Computed values

r2SCAN+rVV10 predicts that initially bare Si0.5Ge0.5(100), with buckled dimers (p(2×2)), after adsorbing 0.8 HF per nm² (1.23 nm² cell) (remark: from a provisional projection; one random arrangement of the alloy) has a mean ICOHP of the intact back bonds to Ge, Si before the modification (surface Si bonded to 1 F of the added atoms) of -5.58 eV and a mean ICOHP of the intact back bonds to Ge, Si after the modification (surface Si bonded to 1 F of the added atoms) of -5.36 eV.